r2SCAN+SOC run on In3BiTe4 (I4/mmm), neutral Te vacancy (next to 2 Bi and 4 In), 32-atom cell finished: average DOS within approximately ±0.4 eV of the Fermi level = 0.392 states/eV per atom
TASK run on LaAuSi (P63/mmc), Cu substituting for Au, 12.5% Cu finished: average DOS within approximately ±0.4 eV of the Fermi level = 0.392 states/eV per atom
GGA-PBEsol run on Au-Zn-In compound Au14ZnIn (P4/mmm, no. 123), point defect Ag_Au (site 2 of 5), 1 in 28 finished: average DOS within approximately ±0.4 eV of the Fermi level = 0.318 states/eV per atom
GGA-PBEsol run on lanthanum aluminum germanide LaAl3Ge2 (P63/mmc, no. 194), neutral point defect H_i, 48-atom cell finished: average DOS within approximately ±0.4 eV of the Fermi level = 0.427 states/eV per atom
HSE run on W-Ni compound WNi7 (P-6m2, no. 187) finished: average DOS within approximately ±0.4 eV of the Fermi level = 0.561 states/eV per atom
sX-LDA run on LaTa2Ir2 (I4/mmm), Au substituting for Ir, 1 in 10 finished: average DOS within approximately ±0.4 eV of the Fermi level = 0.609 states/eV per atom
DFT-LDA run on Sc3SiC (Pm-3m, no. 221) finished: average DOS within approximately ±0.4 eV of the Fermi level = 0.440 states/eV per atom
GGA-PBEsol run on palladium nickel germanide PdNiGe (P4/nmm, no. 129), point defect Fe_Ni, 25% Fe finished: average DOS within approximately ±0.4 eV of the Fermi level = 0.513 states/eV per atom, spin polarization near the Fermi level = -35.54 %, net spin magnetisation per cell = 0.768 μ_B, largest atomic spin magnetic moment = 0.837 μ_B
GGA-PBEsol run on Pd8Si2S (C2/m, no. 12) finished: average DOS within approximately ±0.4 eV of the Fermi level = 0.399 states/eV per atom, VRH shear modulus G = 37.34 GPa, modulus of elasticity (Hill average) = 104.8 GPa, ν (Hill average) = 0.403, polycrystalline longitudinal sound velocity = 4.793 km s⁻¹, v_t (polycrystal) = 1.934 km s⁻¹
GGA-PBEsol run on titanium vanadium niobium oxide TiV2NbO8 (Pm, no. 6), point defect F_O (site 4 of 8), 1 in 16 finished: average DOS within approximately ±0.4 eV of the Fermi level = 0.410 states/eV per atom, spin polarization near the Fermi level = 43.25 %, net spin magnetisation per cell = 6.404 μ_B, largest atomic spin magnetic moment = 1.265 μ_B
HSEsol run on lanthanum nickel antimonide La4Ni3Sb8 (P-4m2, no. 115) finished: average DOS within approximately ±0.4 eV of the Fermi level = 0.449 states/eV per atom
GGA-PBEsol run on Mg-Pd-Cu compound MgPd9Cu2 (P4/mmm, no. 123) finished: average DOS within approximately ±0.4 eV of the Fermi level = 0.896 states/eV per atom